PtSn2 in #14, (010) facet, 6.6 Å film | PBEsol | work function 4.2 eV
V5Ru6Zn in Cmmm | HSE06 | density of states within about 0.4 eV of the Fermi level 0.770 states/eV per atom
Na3MoCl6 (sodium hexachloromolybdate(III)) in #163, neutral Na vacancy (V_Na) (site 1 of 2), 40-atom cell, from the pure elements | PBEsol | formation energy 2.9 eV
HgZn3S4 in P3m1 | HISS | theoretical band gap 2.3 eV
Mn3CoSi in #198, (001) facet, 6.0 Å film | HSE06 (remark: doubtful) | work function 3.8 eV
Rh2Cu5 in P-1 | r²SCAN+D3(BJ) | density of states within about 0.4 eV of the Fermi level 0.922 states/eV per atom
Pt7Cu in #225, Re at the Pt position (Re_Pt) (next to 12 Pt), 1 in 28 | HSE06 (remark: doubtful) | substitution energy -1.5 eV
La3RhPt2In3 in #157, neutral In vacancy (V_In), 27-atom cell | vdW-DF2 | density of states within about 0.4 eV of the Fermi level 0.738 states/eV per atom
KScTe2 in #63 | r²SCAN | lattice constant a 4.303 Å | lattice constant b 7.446 Å | lattice constant c 16.35 Å | density 4.301 g/cm³ | mean distance to the nearest neighbour 3.099 Å | mean distance from K to its 6 nearest neighbours 3.499 Å
La6In2Sb in #189 | PBEsol | elastic constant C33 41.94 GPa | elastic constant C44 14.23 GPa | Poisson's ratio (Hill average) 0.392 | longitudinal speed of sound in a polycrystal 2.917 km/s | transverse speed of sound in a polycrystal 1.228 km/s | elastic Debye temperature 130.3 K
CaCrP2O7 in #2 | HSE06 (remark: not the ground state) | theoretical widest gap near the Fermi level 4.149 eV | theoretical gap between filled and empty levels 4.149 eV | largest spin moment on one atom 3.316 μB
SrAl2S4 (strontium thioaluminate) in #66, Zn at the Al position (Zn_Al), 1 in 12 | r²SCAN | lattice constant a 5.969 Å | lattice constant b 10.51 Å | lattice constant c 10.55 Å | mean distance from the doped site to its 4 nearest neighbours 2.328 Å | change in volume per atom -0.142 %
Ge9C, (010) film, about 8 Å thick, with Si for the outermost Ge | PBEsol | work function 4.7 eV
SrPt3P in #6, neutral P vacancy (V_P), 30-atom cell, from the pure elements | HSE06 (remark: doubtful: it includes the strain energy of another functional's geometry) | formation energy 2.4 eV
wurtzite indium antimonide, Cd at the In position (Cd_In), 6.25% Cd | HSE06 | theoretical widest gap near the Fermi level 0.338 eV | theoretical gap between filled and empty levels 0.000 eV [experiment: undoped InSb (cubic, F-43m): band gap 0.18 eV (300 K)]
ScTi2Al4 in #139, W at the Ti position (W_Ti), 1 in 8 | HISS | density of states within about 0.4 eV of the Fermi level 0.475 states/eV per atom